compound; space group; method; remark; result
VRu; Pmma; r2SCAN; -; energy of formation -0.32 eV per atom
cesium radium iodide (CsRaI3); Cmcm, No. 63; HSE06; -; calculated band gap 4.76 eV
barium silver phosphide (BaAgP); P63/mmc, No. 194; r2SCAN+rVV10; -; bulk modulus 59 GPa
olivine-type CoCaSiO4; -; r2SCAN; the magnetic order is undecided; net moment 0.43 μB per atom